We ran PET-MAD-S 1.6 (machine-learned potential) on an atomically thin sheet of zirconium tin selenide ZrSnSe4 (+4.8% uniaxial strain in its plane, at right angles to a shortest lattice vector, other dimensions held) and found that its E(ε) − E(0) is 16.20 meV atom⁻¹ and its 2D uniaxial stress σ (positive in tension) is 2.471 N/m.
When the tin magnesium oxide SnMgO2 in Imma, No. 74 (+2% biaxial strain in the (001) plane) is calculated with rev-vdW-DF2, the E(ε) − E(0) is 7.249 meV atom⁻¹ and the average of the two in-plane principal stresses (tension taken as positive) is 3.518 GPa.
We ran PBEsol on Zn6SeS2Te3 in P31m, No. 157 (+0.8% biaxial strain in the (0001) plane) and found that its E(ε) − E(0) is 1.105 meV atom⁻¹ and its average of the two in-plane principal stresses (tension taken as positive) is 0.916 GPa.
When β-Sn3N4 (-0.75% uniaxial strain along [11-20]) is calculated with MACE-MPA-0 (machine-learned potential), the E(ε) − E(0) is 0.331 meV atom⁻¹ and the tension-positive uniaxial stress is -0.839 GPa.
We ran PBE on the sodium lithium iridium oxide NaLiIr2O4 in P2/m, No. 10 (+2.4% biaxial strain in the (010) plane) and found that its E(ε) − E(0) is 7.883 meV atom⁻¹ and its average of the two in-plane principal stresses (tension taken as positive) is 4.838 GPa.
We ran CHGNet 0.3.0 (machine-learned potential) on TiN in P63/mmc (+1% uniaxial strain along [11-20]) and found that its E(ε) − E(0) is 0.596 meV atom⁻¹ and its tension-positive uniaxial stress is 1.886 GPa.
We ran Stillinger-Weber (force field) on the cadmium mercury zinc sulfide CdHgZnS3 in P3m1, No. 156 (+6.75% shear strain between [1-100] and [11-20]) and found that its E(ε) − E(0) is 12.10 meV atom⁻¹ and its shearing stress (τ) is 2.432 GPa.
We ran PET-MAD-S 1.6+D3(BJ) (machine-learned potential) on Ca2H2ClBr in P4mm, No. 99 (-3% biaxial strain in the (001) plane) and found that its E(ε) − E(0) is 7.417 meV atom⁻¹ and its average of the two in-plane principal stresses (tension taken as positive) is -2.363 GPa.
We ran PET-OMAD-S (machine-learned potential) on the barium titanium tin oxide Ba2TiSnO6 in P4mm, No. 99 (+1% biaxial strain in the (001) plane) and found that its E(ε) − E(0) is 2.460 meV atom⁻¹ and its average of the two in-plane principal stresses (tension taken as positive) is 2.891 GPa.
We ran PBE+D3(BJ) on W2SSe3 in P2/m (+2% biaxial strain in the (001) plane) and found that its E(ε) − E(0) is 11.20 meV atom⁻¹ and its average of the two in-plane principal stresses (tension taken as positive) is 4.595 GPa.
We ran MACE-MPA-0 (machine-learned potential) on Nb2W3C2N3 in P-6m2, No. 187 (-1% biaxial strain in the (0001) plane) and found that its E(ε) − E(0) is 4.361 meV atom⁻¹ and its average of the two in-plane principal stresses (tension taken as positive) is -7.014 GPa.
We ran PBE on the mercury telluride HgTe in P3_221, No. 154 (+1% biaxial strain in the (0001) plane) and found that its E(ε) − E(0) is 0.318 meV atom⁻¹ and its average of the two in-plane principal stresses (tension taken as positive) is 0.141 GPa.
When 3C-SiC in F-43m, No. 216 (-1% biaxial strain in the (001) plane) is calculated with SCAN, the E(ε) − E(0) is 3.188 meV atom⁻¹ and the average of the two in-plane principal stresses (tension taken as positive) is -4.714 GPa.
When the indium gallium aluminum oxide InGaAl2O6 in R3, No. 146 (+2% uniaxial strain along [0001], other dimensions held) is calculated with r2SCAN+D3(BJ), the E(ε) − E(0) is 4.322 meV atom⁻¹ and the tension-positive uniaxial stress is 7.076 GPa.
When CdMnSeTe in Cm, No. 8 (-1.5% biaxial strain in the (001) plane, other dimensions held) is calculated with SevenNet-l3i5 (machine-learned potential), the E(ε) − E(0) is 4.209 meV atom⁻¹ and the average of the two in-plane principal stresses (tension taken as positive) is -1.507 GPa.
When Pb2P2S7 in C2 (-0.5% uniaxial strain along [001]) is calculated with PET-OMat-S (machine-learned potential) (remark: doubtful: it relaxed to a cell whose proportions differ from the given one's by over 8%), the E(ε) − E(0) is 0.033 meV atom⁻¹ and the tension-positive uniaxial stress is -0.082 GPa.